Simulation summary

compound	theory	remark	result
F-43m SiC(110) on Fd-3m C(110)	r2SCAN+rVV10	-	shortest interatomic distance across the interface 1.56 angstrom
fcc Pt (111) contact to hexagonal LaSeF (0001)	r2SCAN+rVV10 with HSE06 band edges	this method failed a lab check: a barrier's change between two metals on one substrate	φBn 0.730 eV; φBp 1.72 eV